DFT results

HSE06@PBE run on (001) GeSi2 surface [C2/c, monoclinic], 9.7 Å film, hydrogen-capped finished: electron affinity = 3.47 eV
HSE06@PBE run on Al2InN3, (11-20)-oriented film, about 10 Å thick (on the ordered crystal's own axes), with Y for the outermost In finished: electron affinity = 2.30 eV
revPBE+D3 run on (010) Al2GaInSb4 surface [Cm, monoclinic], 11.0 Å film finished: electron affinity = 3.85 eV
DFT-PBEsol run on thorite (O4SiTh), (110)-oriented surface, 12.6 Å film finished: electron affinity = 2.78 eV